formula & symmetry & case & functional & remark & result \\
\hline
orthorhombic CN$_3$TaW$_3$ & Pmm2, orthorhombic & fixed VW$_3$CN$_3$ cell & DFT (PBEsol) & - & average DOS within approximately ±0.2 eV of the Fermi level 0.346 states/eV per atom \\
orthorhombic ordered Zr$_2$Se$_{0.75}$S$_{0.25}$ & Imm2, orthorhombic & - & DFT (PBEsol) & - & enthalpy of formation -0.98 eV/atom \\
Sn3Pb3Si2 & P3m1 & - & DFT (PBEsol) & - & C$_{33}$ 80.98 GPa; C$_{44}$ 15.00 GPa; ν$_{VRH}$ 0.318; aggregate compressional wave velocity V$_P$ 3.142 km/s; polycrystalline transverse sound velocity 1.622 km/s; Debye temperature from elastic wave velocities 168.9 K \\
orthorhombic BaO$_3$Sr$_2$ & Immm, orthorhombic & - & MACE-MPA-0 (machine-learned potential) & without LO-TO splitting & highest-frequency Γ mode without LO–TO splitting 327 cm^-1 \\
rhombohedral AuPt & R-3m, rhombohedral & - & hybrid DFT (HSE06) & doubtful: it includes the strain energy of another functional's geometry & enthalpy of formation 0.02 eV/atom \\
rhombohedral Br$_6$K$_2$LaRb & R3, rhombohedral & biaxial ε$_∥$ = +1%, (0001) plane & DFT (r2SCAN) & - & unit-cell edge length a 8.299 Å; cell length c 21.13 Å; density ρ 3.091 g/cm³; mean distance to the closest neighbouring atom 3.069 Å; shortest Rb–neighbor distance in the first coordination shell 3.370 Å; longest Rb–neighbour distance in the first coordination sphere 3.508 Å \\
LiInAs & P-3m1 & - & PET-MAD-S 1.6 (machine-learned potential) & - & enthalpy of formation -0.58 eV/atom \\
rhombohedral BiIn$_4$PSb$_2$ & R3m, rhombohedral & - & DFT (LDA) & - & enthalpy of formation -0.06 eV/atom \\
orthorhombic Cd$_2$MgS$_4$Zn & Pmm2, orthorhombic & - & TASK & - & calculated VBM–CBM gap 3.42 eV \\
rhombohedral K$_2$O$_8$PbSe$_2$ & R-3m, rhombohedral & biaxial ε$_∥$ = -2.4%, (11-20) plane & PET-OMat-S+D3(BJ) (machine-learned potential) & - & E(ε) − E(0) 4.681 meV atom⁻¹; mean biaxial stress (tension positive) -2.021 GPa \\
monoclinic AlCu$_2$GaS$_2$Se$_2$ & C2, monoclinic & - & hybrid DFT (HSE06) & - & cell volume per atom 20.4 Å3/atom \\
trigonal GeSiSn & P3m1, trigonal & biaxial ε$_∥$ = +2%, (0001) plane & SevenNet-l3i5 (machine-learned potential) & without LO-TO splitting & highest-frequency Γ mode without LO–TO splitting 394 cm^-1 \\
tetragonal CoPd$_3$ & P4/mmm, tetragonal & biaxial ε$_∥$ = +1%, (001) plane & CHGNet 0.3.0 (machine-learned potential) & - & E(ε) − E(0) 0.708 meV atom⁻¹; mean biaxial stress (tension positive) 0.723 GPa \\
tetragonal Mg$_2$Ni$_3$W & P4/mmm, tetragonal & - & DFT (LDA) & - & lowest optical-branch frequency at the BZ center (negative for an imaginary mode) 97.25 cm^-1 \\
tetragonal Ba$_3$In$_2$O$_5$Se & P4/mmm, tetragonal & - & hybrid DFT (HSE06) & - & calculated smallest valence-to-conduction band gap at the same k-point 1.478 eV \\
tetragonal Ag$_2$LaY$_3$ & P4/mmm, tetragonal & - & DFT (PBEsol) & - & cell volume per atom 26.3 Å3/atom \\